DFT results

When CrPt4 in P-1 is calculated with DFT (LDA), the density of states within about 0.4 eV of the Fermi energy is 1.212 states/eV per atom and the largest local magnetic moment (spin contribution) is 2.227 μ_B. When Ir3Ge7-type Mo$_{3}$Sb$_{7}$ (+1% strain applied along the [001] axis) is calculated with DFT (r2SCAN), the density of states within about 0.4 eV of the Fermi energy is 0.810 states/eV per atom, the strain energy is 0.771 meV/atom and the σ (uniaxial, tension positive) is 1.110 GPa. When monoclinic HfTaTi$_{2}$O$_{8}$ in C2/m, monoclinic (using the HfTaNb$_{2}$O$_{8}$ cell parameters) is calculated with DFT-PBEsol, the density of states within about 0.4 eV of the Fermi energy is 0.443 states/eV per atom, the spin polarisation near the Fermi level is 41.55 % and the largest local magnetic moment (spin contribution) is 0.364 μ_B. We ran DFT-PBEsol on rhombohedral Co$_{2}$Al$_{5}$ in R$\bar{3}$m, rhombohedral (antiferromagnetic order between adjacent (11$\bar{2}$0) planes) and found that its density of states within about 0.4 eV of the Fermi energy is 0.685 states/eV per atom, its largest local magnetic moment (spin contribution) is 0.000 μ_B and its energy relative to the ferromagnetically initialized state is 17.02 meV per Co atom. We ran vdW-DF-cx on Hf4ZrSe8Te2 in P3m1 and found that its density of states within about 0.4 eV of the Fermi energy is 0.203 states/eV per atom. When monoclinic Zr$_{4}$Co$_{3}$NiSi$_{4}$ in Pm, monoclinic (under +1.5% shear between [010] and [001]) is calculated with OFR2, the density of states within about 0.4 eV of the Fermi energy is 0.686 states/eV per atom. When trigonal Sc$_{3}$TeS$_{2}$ in P$\bar{3}$m1, trigonal is calculated with r2SCAN+D3(BJ), the density of states within about 0.4 eV of the Fermi energy is 0.567 states/eV per atom. We ran DFT-PBEsol on orthorhombic Ru$_{3}$Pd$_{3}$Al$_{5}$Sn in Cmm2, orthorhombic ((001)-plane biaxial strain: -1%) and found that its density of states within about 0.4 eV of the Fermi energy is 0.271 states/eV per atom, its strain energy is 2.906 meV/atom and its average in-plane stress (σ$_{xx}$ + σ$_{yy}$)/2 (tensile > 0) is -3.223 GPa. We ran DFT (r2SCAN) on orthorhombic RuCu$_{3}$Al$_{8}$ in C222, orthorhombic and found that its density of states within about 0.4 eV of the Fermi energy is 0.374 states/eV per atom. We ran DFT (LDA) on trigonal Pt$_{5}$SSe$_{4}$Te$_{5}$ in P3m1, trigonal ((0001)-plane biaxial strain: -0.5%) and found that its density of states within about 0.4 eV of the Fermi energy is 0.380 states/eV per atom. When orthorhombic WMoRe$_{2}$Te$_{8}$ in Imm2, orthorhombic is calculated with SG4 (remark: doubtful: the average over energy may be far from the value at the Fermi level itself, and can even change the other way), the density of states within about 0.4 eV of the Fermi energy is 0.569 states/eV per atom. We ran DFT-PBEsol on cubic PdPt$_{3}$Al$_{8}$ in Pm$\bar{3}$m, cubic (remark: doubtful) and found that its density of states within about 0.4 eV of the Fermi energy is 0.343 states/eV per atom. We ran DFT (r2SCAN) on Pb3SnNb2O9 in P4/mmm (at 1.5 GPa) and found that its density of states within about 0.4 eV of the Fermi energy is 0.279 states/eV per atom. When rhombohedral Ta$_{4}$WTe$_{10}$ in R3m, rhombohedral is calculated with DFT (r2SCAN), the density of states within about 0.4 eV of the Fermi energy is 0.552 states/eV per atom. We ran DFT (r2SCAN) on orthorhombic La$_{4}$Sc$_{4}$Ge$_{4}$CN in Cmmm, orthorhombic and found that its density of states within about 0.4 eV of the Fermi energy is 0.488 states/eV per atom. When monoclinic La$_{4}$Bi$_{3}$Te in P2/c, monoclinic ((100)-plane biaxial strain: +1%) is calculated with r2SCAN+rVV10, the density of states within about 0.4 eV of the Fermi energy is 0.345 states/eV per atom, the strain energy is 1.722 meV/atom and the average in-plane stress (σ$_{xx}$ + σ$_{yy}$)/2 (tensile > 0) is 0.770 GPa. We ran DFT (r2SCAN) on trigonal PtBr$_{3}$ in P321, trigonal and found that its density of states within about 0.4 eV of the Fermi energy is 0.479 states/eV per atom. We ran rMS-RPBEl on monoclinic Ge$_{5}$Si$_{4}$C$_{3}$ in Pm, monoclinic (under +3.6% shear between [001] and [010]) and found that its density of states within about 0.4 eV of the Fermi energy is 0.074 states/eV per atom. When orthorhombic CdSn$_{2}$Se$_{2}$Te in Cmc2$_{1}$, orthorhombic (using the PbSn$_{2}$Se$_{2}$Te cell parameters) is calculated with DFT-PBEsol, the density of states within about 0.4 eV of the Fermi energy is 0.222 states/eV per atom. When HfMo3Se2Te6 in P3m1 (-1.2% uniaxial strain along [0001]) is calculated with v2-sregTM (remark: doubtful: the run may have ended in a false, metastable or unconverged electronic or spin state), the density of states within about 0.4 eV of the Fermi energy is 0.269 states/eV per atom. When trigonal Ge$_{3}$Sn$_{8}$C in P3m1, trigonal (+3% biaxial (0001) strain at constant perpendicular cell length) is calculated with DFT-PBEsol, the density of states within about 0.4 eV of the Fermi energy is 0.198 states/eV per atom, the strain energy is 16.28 meV/atom and the average in-plane stress (σ$_{xx}$ + σ$_{yy}$)/2 (tensile > 0) is 2.971 GPa. We ran MS0 on rhombohedral Ta$_{2}$Co$_{3}$NiSi$_{6}$ in R3m, rhombohedral and found that its density of states within about 0.4 eV of the Fermi energy is 0.336 states/eV per atom. We ran DFT (LDA) on tetragonal HgInGa$_{4}$Se$_{8}$ in P$\bar{4}$2m, tetragonal ((001)-plane biaxial strain: -0.5%) and found that its density of states within about 0.4 eV of the Fermi energy is 0.276 states/eV per atom. We ran r2SCAN+rVV10 on hexagonal Mo$_{3}$NbSe$_{8}$ in P$\bar{6}$m2, hexagonal and found that its density of states within about 0.4 eV of the Fermi energy is 0.220 states/eV per atom.